{"formula": "gaseous V(OMe)2", "case": "name: dimethoxovanadium", "xc": "ωB97M-V//ωB97X-D3(BJ)", "E(cation//cation) − E(cation//neutral) [eV]": -0.20, "ΔE_relax (anion, neutral geometry → anion geometry) [eV]": -0.02}
{"formula": "GaN", "sg": "F4̄3m", "case": "twin lamella with a thickness of 3d (d = interplanar spacing) on (111), both faces together", "xc": "LDA on r2SCAN geometries", "remark": "not checked against measurements", "fault energy per unit area [mJ/m²]": -46.3}
{"formula": "amorphous In-Ga-Zn-O (In:Ga:Zn = 10:1:1)", "case": "O atom (bonded to 3 In; 3.77 Å from the defect) at interstitial H (charge -1; as a hydroxyl; nearest metals In at 2.6 Å, Ga at 2.7 Å, In at 2.7 Å, In at 2.7 Å and In at 2.8 Å)", "xc": "LAK on r2SCAN geometries", "remark": "such values missed their lab check; a learned potential made the glass; it may ionize in a larger cell; metals trap two of the electrons, and in HSE06 such forms are almost never as stable as charge +1", "¹⁷O QCC (C_Q) [MHz]": 4.12}
{"formula": "gaseous SiCl2(SH)⁺", "case": "singlet, cation of: dichloro(sulfanyl)silicon", "xc": "ωB97X-D3(BJ)", "central atom–ligand distance d(Si–Cl) [Å]": 1.951, "Si-S internuclear distance [Å]": 2.025, "angle between two Si–Cl bonds [degrees]": 119, "minimum Cl-Si-S angle [degrees]": 118, "largest Cl–Si–S bond angle [degrees]": 123}
{"formula": "gas-phase dissociation C5Me5⁻ → C10H14 (SMILES C=C1C(C)=C(C)C(C)=C1C) + H⁻", "case": "parent molecule: pentamethylcyclopentadienyl radical", "xc": "ωB97M-V//ωB97X-D3(BJ)", "remark": "not checked against measurements", "dissociation energy D_0 [eV]": 2.72}
{"formula": "aqueous cleavage of the Si-H bond of Si(SiH3)(PH2)(OH)-H (a cluster model of silicon with phosphorus) by F⁻", "case": "3 further explicit waters, etchant at 1 mol/L, associative path", "xc": "ωB97M-V/SMD//B3LYP-D4", "remark": "this method missed its lab check; rough, as its top isn't a saddle", "Gibbs free energy barrier at 25 °C (largest rise from the reactants or any preceding minimum) [kJ mol⁻¹]": 83.1, "base-10 logarithm of the per-bond Eyring rate in s⁻¹ at 25 °C and an etchant concentration of 1 mol L⁻¹": -1.8, "log10 of the dilute-limit bimolecular TST rate constant per bond in M⁻¹ s⁻¹ at 25 °C": -1.8}
{"formula": "Ga₂O₃ in the amorphous state", "case": "Ga atom (bonded to 4 O at 1.86 to 1.90 Å) (the lower in coupling of 2 such), defect-free, quenched sample 3", "xc": "r2SCAN with semicore states", "remark": "such values missed their lab check; a learned potential made the glass; the sign means little, as η is near 1", "⁷¹Ga quadrupolar coupling constant C_Q [MHz]": -18.5}
{"formula": "gas-phase reaction WF6 + C6H5OH → W(OC6H5)F5 + HF", "case": "second reactant: a molecular model of a phenolic hydroxyl; surface modeled: an oxidised carbon mask, or a resist", "xc": "ωB97M-V//ωB97X-D3(BJ)", "remark": "not checked against measurements", "singlet TS enthalpy relative to isolated reactants (T = 298 K) [kJ mol⁻¹]": 68.6}
{"formula": "the gas-phase dissociative ionization e⁻ + Ge(OMe) → Ge + OCH3⁺ (rearranged) + 2 e⁻", "xc": "r2SCAN-D4//ωB97X-D3(BJ)", "remark": "not checked against measurements; an atom's spin-orbit lowering may be too small", "minimum energy thermochemically required for the reaction at 0 K [eV]": 11.04}
{"formula": "AlMe2Cl adsorbed on fluorinated bixbyite Y2O3(111), with 3.1 bridging F per nm²", "case": "coverage 0.52 per nm², intact", "xc": "r2SCAN+rVV10", "remark": "not checked against measurements; counts from the monomer, though the vapour can be largely dimers", "binding energy to the surface (negative if bound) [eV]": -3.03}
{"formula": "bare TiN(100)", "case": "reaction GaMe3 → C3H8Ga* + H* (by C-H scission, on the surface's metal atoms; GaMe3 = trimethylgallium), 1.16 nm² cell, gas at 10 Pa", "xc": "transition-state theory on r2SCAN+rVV10", "remark": "this method missed its lab check on sticking probabilities; assumes that the H is carried off", "base-10 logarithm of the per-site net rate in s⁻¹ at 150 °C, assuming no competing reactions": -7.5, "base-10 logarithm of the per-site net rate in s⁻¹ at 250 °C, assuming no competing reactions": -4.1, "base-10 logarithm of the per-site net rate in s⁻¹ at 350 °C, assuming no competing reactions": -3.6, "base-10 logarithm of the per-site net rate in s⁻¹ at 450 °C, assuming no competing reactions": -3.4}
{"formula": "Rh2Si", "sg": "Pnma", "case": "Si vacancy", "xc": "PBEsol + dilute-defect thermodynamics with r2SCAN vibrations", "remark": "the same calculation in r2SCAN missed its lab check on diffusion in compounds", "log10 of the equilibrium defect concentration per lattice site at 400 °C in the stoichiometric crystal": -13.1, "log10 of the equilibrium defect site fraction (per lattice site) at 400 °C, 0.2 at.% Rh excess": -7.2, "log10 of the equilibrium defect site fraction (per lattice site) at 400 °C, 0.2 at.% Si excess": -22.9}
{"formula": "Si0.5Ge0.5(100)-(2×1), with one H on each dimer atom", "case": "etch step H(g) → H (on its neighbour Ge), with the surface's Ge-Ge parted (the first reaction of H• near the Ge-Ge back bond of (*Ge)2(*SiH)GeH), 1.22 nm² cell", "xc": "r2SCAN+rVV10", "remark": "one random arrangement of the alloy", "ΔE_ZPE for the reaction, from isolated reactants to product [eV]": 0.18}
{"formula": "CaNiN", "sg": "P4₂/mmc", "case": "r2SCAN structure", "xc": "r2SCAN + Boltzmann transport with a constant mean free path", "remark": "this method missed its lab check; so anisotropic that a polycrystal's value can lie far from the mean; numerically unsure, as it hardly conducts in one direction", "single-band carrier concentration at 295 K from the absolute value of the mean RH [×10²² cm⁻³]": 3.04}
{"formula": "SiO2 on Si0.75Ge0.25(001) strained to Si", "case": "Si vacancy (charge -2; 4.8 Å into the Si0.75Ge0.25 from the interface; nearest its centre are Ge at 1.8 Å, Si at 2.1 Å and Si at 2.1 Å) in a stack", "xc": "PBEsol on HSE06 geometries", "remark": "atoms' shifts narrowly missed their lab check; one small model of the interface; the alloy is an ordered stand-in", "defect-induced initial-state Ge 2p core-level shift for one atom 1.8 Å from the defect center [eV]": -0.99, "initial-state Si 2p core-level shift (CLS) in binding energy due to the defect for a single atom at 2.1 Å from its centre (lower in value of 2 inequivalent sites there) [eV]": -0.50, "defect-induced initial-state Si 2p binding-energy shift for one atom 2.1 Å from the defect center (higher-valued of 2 site types at that distance) [eV]": 0.14, "defect-induced initial-state Si 2p core-level shift for one atom 2.2 Å from the defect center [eV]": -0.69, "defect-induced initial-state Si 2p core-level shift for one atom 3.1 Å from the defect center [eV]": -0.64, "defect-induced initial-state Si 2p core-level shift for one atom 3.6 Å from the defect center [eV]": -0.41}
{"formula": "zinc-blende BAs", "case": "interstitial C (Cᵢ), charge +1, 1 unpaired electron, no free-carrier scattering, 1e20 defects/cm³", "xc": "HSE06 (partly with r2SCAN force constants) + T-matrix and Boltzmann transport", "remark": "the same calculation in r2SCAN missed its lab check on dopants that give free carriers; leaves out scattering by the defect's spin or reorientation; from a small supercell, whose images affect the defect strongly", "phonon thermal conductivity at 200 K [W/(m K)]": 212, "phonon thermal conductivity at 400 K [W/(m K)]": 140, "phonon thermal conductivity at 600 K [W/(m K)]": 113}
{"formula": "elementary step CHCHCHCHCH* → CHCHCCHCH* + H* over the silicon-terminated (021) facet of C49-phase TiSi₂ (axis convention a < c < b)", "xc": "rev-vdW-DF2", "remark": "not checked against measurements", "ΔrE for separately adsorbed species [eV]": -0.90}
{"formula": "Cu₃Al", "sg": "Pmmn", "case": "interstitial C (Cᵢ), with the a axis shorter than b", "xc": "r2SCAN meta-GGA", "remark": "not checked against measurements", "formation energy above that of the most favorable C site, at the Cu-rich extreme where the formation energy of a native defect falls to zero [eV]": 0.00, "formation energy above that of the most favorable C site, at the Al-rich extreme where the formation energy of a native defect falls to zero [eV]": 0.00, "E_f − E_f,min for C sites at mid-range chemical potentials [eV]": 0.00}
{"formula": "gas-phase ion-pair formation e⁻ + Sn(SiMe3)Cl3 → SnCl3⁻ + SiMe3⁺ + e⁻", "xc": "PBE0-D3(BJ)//ωB97X-D3(BJ)", "remark": "not checked against measurements", "minimum energy thermochemically required for the reaction at 0 K [eV]": 5.30}
{"formula": "clean molybdenum (110) surface", "case": "tricarbonyl(cycloheptatriene)molybdenum adsorbed on a full inhibitor layer of 3-hexyne (bound by hexyne → C6H9* + ½ H2; 3.3 per nm²), less one molecule per cell,, 1.54 nm² cell", "xc": "transition-state theory on optB88-vdW//r2SCAN+rVV10", "remark": "not checked against measurements; with estimated vibrations", "log10 of the molecular desorption rate constant in s⁻¹ at 150 °C": 11.0, "log10 of the molecular desorption rate constant in s⁻¹ at 250 °C": 13.0}
{"formula": "amorphous Si3N4 with 4.3 NH2 and 4.3 NH per nm²", "case": "reaction PhSH → SPh* + H* (by S-H scission, opening one of the surface's Si-N bonds; PhSH = benzenethiol), 1.16 nm² cell, gas at 10 Pa", "xc": "transition-state theory on rev-vdW-DF2//r2SCAN+rVV10", "remark": "this method missed its lab check on sticking probabilities; a lower path may exist; its edge-sharing tetrahedra may be unusually reactive; one patch of a glass that a learned potential made; the product can fall back, so it assumes a further step that takes 1 s; the slab has a lower form; with estimated vibrations", "base-10 logarithm of the per-site net rate in s⁻¹ at 150 °C, assuming no competing reactions": -7.8, "base-10 logarithm of the per-site net rate in s⁻¹ at 250 °C, assuming no competing reactions": -9.0, "base-10 logarithm of the per-site net rate in s⁻¹ at 350 °C, assuming no competing reactions": -9.8, "base-10 logarithm of the per-site net rate in s⁻¹ at 450 °C, assuming no competing reactions": -10.4}
{"formula": "aqueous oxidation of the Si-Si bond of SiH-Si across the dimer of a nine-atom cage cut from Si(100) and capped with H (a cluster model of silicon) by peracetic acid", "case": "3 further explicit waters, etchant at 1 mol/L, one-step oxidation", "xc": "ωB97M-V/C-PCM//B3LYP-D4", "remark": "this method missed its lab check", "Gibbs energy change ΔG for forming the prereaction complex from the separated reactants at 25 °C [kJ mol⁻¹]": 37.4, "Gibbs energy of the transition state relative to the separated reactants (2 Si-O bonds form, Si-Si breaks, O-O breaks and 4 H transfers, 25 °C) [kJ/mol]": 126.5, "Gibbs free energy of the product complex relative to the separated reactants at 25 °C [kJ mol⁻¹]": -447.1}
{"formula": "an isolated pair of neutral Ni and Ba atoms", "case": "lowest electronic state found, classical scattering by the repulsive part of the potential, by centre-of-mass energy", "xc": "scalar-relativistic ωB97M-V", "remark": "not checked against measurements", "momentum-transfer cross section at 100 eV [Å²]": 4.18, "momentum-transfer cross section at 300 eV [Å²]": 2.74, "momentum-transfer cross section at 1000 eV [Å²]": 1.56, "momentum-transfer cross section at 3000 eV [Å²]": 0.830}
{"formula": "V_O defect in amorphous InGaZnO₄ with a low density of 4.75 g/cm³", "xc": "r2SCAN meta-GGA", "remark": "a learned potential made the glass; not checked against measurements", "σ(Em) for long-range migration from the deepest site, over samples, q = +2 [eV]": 0.19}